Computed values

crystal, case, method, remark, adsorption energy (negative if bound) [eV]
trimethylsiloxy-functionalized α-cristobalite SiO2(101) (2.4 OSiMe3 and 2.4 OH per nm²) with adsorbed MoOCl4, "intact molecule, surface coverage 0.61 nm^-2", RPBE-D3//r²SCAN+rVV10, not checked against measurements; one of several forms of this termination, -0.55